Simulation summary

When ZnAl2Se3S in Cm is calculated with r²SCAN, the orientationally averaged electronic relative permittivity ε_r,∞ is 5.461 and the orientationally averaged refractive index in the long-wavelength limit is 2.337.